We ran RPBE//rev-vdW-DF2 on the reaction CH3* → CH2* + H* on Si-terminated tetragonal WSi2(112) precovered with 4.8 CH3 per nm² (1.24 nm² cell) (remark: not checked against measurements) and found that its reaction energy E<sub>rxn</sub>, non-interacting separate adsorbates is -0.14 eV.
When a substitutional technetium impurity at the silicon site in beta-N<sub>4</sub>Si<sub>3</sub> (net spin 0 μB at charge -3 and 1 μB at charge -4, in a metastable form at charge -4) is calculated with HISS (remark: one charge is never the lowest (negative U); an unsure charge correction), the mass-weighted displacement ΔQ between charge states -3 and -4 is 2.87 amu^½ Å and the maximum atomic displacement between charge states -3 and -4 is 0.27 Å.
When one HF molecule in normal-density SiO<sub>2</sub> continuous random network generated by bond switching (at one cell's bottleneck, in a ring of 7 Si and 7 O atoms, centred 2.41 Å from the nearest atom of the undisturbed glass, closest contact H to O 1.66 Å) is calculated with r2SCAN+rVV10 (remark: not checked against measurements; the glass is a bond-switching model), the activation energy for permeation, from the gas phase to the top of the easiest path through the glass is -0.20 eV, the migration energy E<sub>m</sub> (deepest site to the peak of the lowest-barrier path across the glass) is 0.34 eV and the zero-point energy correction to the permeation barrier is 0.08 eV.
When randomly distributed In_Al substitutional defects in AlNi (Pm-3m) (6.1 per 100 lattice sites, or 12% of the Al sites) is calculated with GGA-PBEsol, the d<sub>min</sub>(In–In) is 2.90 Å, the shortest In–Al distance is 2.85 Å, the shortest In–Ni distance is 2.51 Å, the d<sub>min</sub>(Al–Al) is 2.78 Å, the shortest Al–Ni distance is 2.38 Å and the d<sub>min</sub>(Ni–Ni) is 2.63 Å.